DFT results

Ni₇Mg in Fm-3m, no. 225
functional: r2SCAN
total magnetic moment per atom: 0.52 μB/atom

InAlS₂Se in Cmc2₁, no. 36
functional: HSE06+D3
distance from Al to its farthest first-shell neighbor: 2.400 Å

Sr₂ZrBiO₆ in P2₁/c, no. 14, under uniaxial strain of -0.75% in the [010] direction
functional: r2SCAN
cell parameter a: 5.898 Å
length of lattice vector b: 5.955 Å
length of lattice vector c: 10.24 Å
ρ: 6.447 g/cm3
mean distance to the closest neighbouring atom: 2.194 Å
shortest Sr–neighbor distance in the first coordination shell: 2.510 Å

Ti₂Cr₂C₃ in C2/m, no. 12
functional: SevenNet-l3i5 (machine-learned potential)
formation enthalpy: -0.56 eV atom⁻¹